DFT results

Ruddlesden-Popper phase Ca5Ti4O13, stress-free, space group Cmc21
functional: r²SCAN+rVV10
remark: not checked against measurements
avg. bond distance for Ca: 2.436 Å
min. Ca bond length: 2.275 Å
Ca effective coordination number: 7
maximum displacement of calcium atoms from their ideal sites: 0.25 Å
avg. bond distance for Ti: 1.952 Å
min. Ti bond length: 1.917 Å